Calculated properties

Formula	Symmetry	Case	Method	Remark	Result
dissociative ionization of gas-phase VO2F by electron impact to give VO2⁺ + F + 2e⁻	-	-	r2SCAN-D4//ωB97X-D3(BJ)	not checked against measurements	0 K thermochemical limit for the reaction 14.42 eV
MoCp(CO)2(NO) adsorbed on Mo(111)	-	-	rev-vdW-DF2	-	Mo–H bond distance in the adsorbate 2.17 Å; longest C–O bond in the adsorbed species 1.31 Å; Mo–N bond distance in the adsorbate 2.13 Å; N–O bond distance in the adsorbate 1.41 Å
aluminum nitride	P63mc, no. 186	primary knock-on nitrogen atom, wurtzite-type, 192-atom supercell at 0 K, one trajectory with recoil energy 22.6 eV, recoil atom 4-fold coordinated by Al, moving away from one bonding partner ~3° off their bond axis, 68° from head-on with a bonding partner, polar angle 106° from c, N atom 4.1 Å along the launch line and 1.4 Å off it	PBEsol on r2SCAN geometries	not checked against measurements	maximum potential energy along the trajectory relative to the perfect crystal 16.35 eV
CH2C(a) → CHC(a) + H(a) on the Ru(10-15) facet	-	-	RPBE//rev-vdW-DF2	not checked against measurements	reaction energy E_rxn, non-interacting separate adsorbates -0.48 eV
pair of neutral Ar and Te atoms in vacuum	-	most stable electronic state found, E = 0 for the dissociated atoms	scalar-relativistic r2SCAN	not checked against measurements	energy relative to the separated atoms at R = 0.25 Å 9715.1 eV; energy relative to the separated atoms at R = 0.3 Å 6449.0 eV; energy relative to the separated atoms at R = 0.35 Å 4354.6 eV; energy relative to the separated atoms at R = 0.4 Å 3060.6 eV; energy relative to the separated atoms at R = 0.45 Å 2228.0 eV; energy relative to the separated atoms at R = 0.5 Å 1673.2 eV
low-density amorphous form of SiO2	-	one Kr atom	transition-state theory on PBE0-D3(BJ) on r2SCAN+rVV10 geometries	not checked against measurements; the glass is a bond-switching model; uncertain by an order of magnitude or more; a real film may be far more permeable	median log10 gas permeability over 5 cells (mol·m⁻¹·s⁻¹·Pa⁻¹, dilute limit, 200 °C) -15.7; median log10 gas permeability over 5 cells (mol·m⁻¹·s⁻¹·Pa⁻¹, dilute limit, 400 °C) -15.2; median log10 gas permeability over 5 cells (mol·m⁻¹·s⁻¹·Pa⁻¹, dilute limit, 900 °C) -14.6
clean, distorted cubic TaN(100) surface	-	F atom (bonded to Ta of the surface; one of 3 alike) of reacted ClF3 (split into Cl (on Ta) and 3 × F (on Ta)), surface coverage 0.65 nm⁻²	RPBE ΔSCF on r2SCAN+rVV10 geometries	not checked against measurements; the thin slab distorts; the surface is metastable, as it has a lower form; the slab is probably too thin, so it may be 0.4 eV off; other products may be lower	F 1s XPS chemical shift (work function of the adsorbate-free surface added) from the average of the chemically distinct F atoms bonded to Cl in gas-phase ClF3 -5.58 eV
MoSi2	I4/mmm	free-standing 0.68 nm thick (110) film, 3 atomic layers, with 5.6 Cl atoms/nm² adsorbed in an ordered layer on the top face	PBEsol on rescaled r2SCAN geometries	this method missed its lab check on elements' work functions	work function Φ averaged over both faces 5.18 eV
Si28B6P4O75 model of BPSG with three B and two P for every 14 Si	-	reaction P-O + NH3 → P-NH2 + H-O of one molecule with one P-O bond, 3-bond average, typical sites	r2SCAN on r2SCAN+rVV10 geometries	barely checked against measurements; the glass is a bond-switching model; probably about 0.2 eV too low, to judge by coupled cluster on molecules; at some sites a higher saddle may lie on the way; at some sites the H passes by way of another atom	transition state energy ETS (referenced to the free gas and pristine glass) 1.78 eV
the reaction SiH3N(CH3)2* → N(CH3)2* + SiH3* on Si-terminated ZrSi2(021) (axes c < a < b)	-	-	r2SCAN+rVV10//rev-vdW-DF2	not checked against measurements	reaction energy E_rxn, non-interacting separate adsorbates -1.25 eV
non-crystalline In–Ga–Zn oxide with [In]:[Ga]:[Zn] = 1:3:2	-	Ga atom (bonded to 4 O; 2.82 Å from the defect) at interstitial H (charge -1; as H on metal; nearest metals Zn at 1.7 Å, In at 1.8 Å, Ga at 2.8 Å, In at 3.2 Å and Zn at 3.2 Å)	DFT-r2SCAN	not checked against measurements; a learned potential made the glass; the structure isn't a minimum in HSE06; usually not the lowest form at this charge; without the cell's charged background, about 0.2 eV higher per unit of positive charge; with the core hole its sign may differ	initial-state contribution to the Ga 1s binding energy shift from the average over Ga atoms in the defect-free film -0.29 eV; change in the atom's initial-state Ga 1s binding energy on introducing the defect -0.09 eV
the reaction RhCl(PF3)2* → RhCl(PF3)* + PF3* on Rh(111) precovered with 5.1 H per nm²	-	1.57 nm² cell	harmonic transition-state theory on RPBE//rev-vdW-DF2	may be too fast, as any rise to the separated fragments isn't counted	log10 γ (reaction probability per gas-phase collision with the surface, no blocking by the layer, 300 °C) 0.0
gas-phase ion-pair formation e⁻ + InMe2Br → InMeBr⁺ + CH3⁻ + e⁻	-	-	r2SCAN-D4//ωB97X-D3(BJ)	not checked against measurements	0 K thermochemical limit for the reaction 9.41 eV
near-interface Ge2O≡Ge• center with added F in Al2O3/Ge(001)	-	0.8 Å inside the Ge from interface 1, where its top (001) surface meets Al2O3	DFT-r2SCAN	one site in one model; the site was built around H, so may be tight; a lower structure may be missing; the passivant also bonds to other atoms; not checked against measurements	BE w.r.t. interstitial F at 7.1 Å into Ge (BE > 0 if bound, EF = E_VBM of Ge) 2.28 eV; F binding energy referenced to an interstitial site 7.1 Å inside the Ge (Fermi level at the center of the Ge bandgap, positive if favorable) 2.02 eV; energy cost of moving the bound F to an interstitial site 7.1 Å into the Ge when the Fermi level lies at the Ge conduction band minimum (CBM) 1.75 eV
non-crystalline Al2O3	-	reaction Al-O + HF → Al-F + H-O of one molecule with one Al-O bond, for a single typical 1.91 Å bond, target Al 5-fold coordinated by O, leaving O 4-fold by Al at 91°, 92° and 156° to the bond	PBE0-D3(BJ) on r2SCAN+rVV10 geometries	a learned potential made the glass; the molecule splits at another bond first; the attacked bond doesn't fully break	calculated supercell band gap at Γ in the product state 6.47 eV
MoOCl4(ads) → MoCl4(ads) + O(ads) on Si-terminated Mo3Si(110)	-	-	harmonic transition-state theory on optB88-vdW//rev-vdW-DF2	the same calculation in rev-vdW-DF2 missed its lab check on barriers	log10(kf/s⁻¹) at 200 °C 8.2; log10(kf/s⁻¹) at 300 °C 9.1; log10(kf/s⁻¹) at 400 °C 9.7; log10 kb (s⁻¹ per site, unit coverages) at 300 °C 7.8; log₁₀ of the surface reaction probability per collision from the gas phase at 300 °C 0.0
Ge–Si bond cleavage in Ge(SiH3)(OH)2-SiH3 (a cluster model of SiGe) by F⁻ in aqueous solution	-	1 M etchant, +6 explicit H2O, direct reaction, no adduct formed	LC-ωPBE-D3(BJ)/SMD//B3LYP-D4	this method missed its lab check	G_rel of the reactant complex (RC) at 25 °C, with the infinitely separated reactants set to zero 5.3 kJ/mol; Gibbs energy at 25 °C of transition state 1 (Ge–F formation with Ge–Si scission) with respect to the infinitely separated reactants 138.2 kJ/mol; Gibbs free energy change from the separated reactants to the bond-cleaved intermediate bearing a new group on the central atom at 25 °C 123.5 kJ/mol; Gibbs free energy of the second transition state (H transfer) relative to the separated reactants at 25 °C 121.1 kJ/mol; relative Gibbs energy of the post-reaction complex (25 °C, separated reactants as zero) 21.3 kJ/mol
Ti(N(CH3)2)2 on Al-terminated Al3Ti(110)	-	-	rev-vdW-DF2	-	net atoms-in-molecules (AIM) charge of the adsorbate -0.52 e; adsorbate-induced work function change, one adsorbate per 1.4 nm² -0.85 eV; highest harmonic vibrational frequency of the adsorbate 2980 1/cm
amorphous In-Ga-Zn oxide (In:Ga:Zn = 3:1:2)	-	O atom (bonded to 3 In and 1 Zn; to 3 In without the defect; 2.92 Å from the defect) at interstitial H (charge -1; as a hydroxyl; nearest metals Ga at 2.4 Å, In at 2.6 Å, Zn at 2.7 Å, In at 2.7 Å and In at 2.9 Å)	HSE06 on r2SCAN geometries	such values missed their lab check; a learned potential made the glass; metals trap two of the electrons, and in HSE06 such forms are almost never as stable as charge +1; includes a lasting rearrangement of the glass	C_Q (e²qQ/h) of ¹⁷O 2.74 MHz
amorphous gallium-zinc oxide (5:1 Ga:Zn)	-	O atom (bonded to 3 Ga; 2.40 Å from the defect) at an O vacancy holding two H (charge 0; as two H on metals; the missing O was bonded to 3 Ga; nearest metals Ga at 1.6 Å, Ga at 2.0 Å, Ga at 2.1 Å, Ga at 3.5 Å and Ga at 3.5 Å)	HSE06 on r2SCAN geometries	such values missed their lab check; a learned potential made the glass	C_Q (e²qQ/h) of ¹⁷O 3.80 MHz
slab model of the antipolar orthorhombic Pbca Hf0.5Zr0.5O2 (001) surface (free-standing, 6 cation layers)	-	indexing cell: 10.0 × 5.2 × 5.1 Å, cation order: alternating Hf/Zr planes, biaxial strain: -1.5%, adsorbates: none	r2SCAN+rVV10	not checked against measurements; the k-mesh can miss a band edge	electron affinity (EA) based on the bulk conduction band edge, averaged over the top and bottom surfaces 3.07 eV
non-crystalline In–Ga–Zn oxide with [In]:[Ga]:[Zn] = 4:2:3	-	Ga atom (bonded to 6 O; to 5 O without the defect; 2.50 Å from the defect) at interstitial H (charge +1; as a hydroxyl; nearest metals Ga at 2.5 Å, In at 2.5 Å, In at 2.6 Å, Ga at 2.7 Å and In at 2.8 Å)	LAK on r2SCAN geometries	such values missed their lab check; a learned potential made the glass	NQCC C_Q for Ga-71 13.2 MHz
4H-silicon carbide	-	C-site N adjacent to C-site B, 4H polytype, charge 0, on the C site with 4 Si at 1.89 Å and the C site with 4 Si at 1.88 to 1.90 Å, atom: Si with 2 C at 1.88 Å, 1 B at 1.89 Å and 1 N at 1.95 Å, 1.9 Å from the defect	HSE06 ΔSCF on r2SCAN geometries	such values missed their lab check; the frozen core may make Si's shifts 10 to 20% too large	Si 2p binding energy shift with respect to the corresponding site in the pristine bulk -0.11 eV; Si 2p BE shift referenced to the mean over Si sites in the pristine host -0.09 eV
germanium	-	substitutional Cu dopant, defect charge -3, carrier-phonon scattering not included	HSE06 (partly with r2SCAN force constants) + T-matrix and Boltzmann transport	the same calculation in r2SCAN missed its lab check on dopants that give free carriers; from a small supercell, whose images affect the defect strongly	concentration of defects at which the phonon thermal conductivity at 300 K falls by 10% 1.1e+19 per cm³; concentration of defects at which the phonon thermal conductivity at 300 K falls by 50% 2e+20 per cm³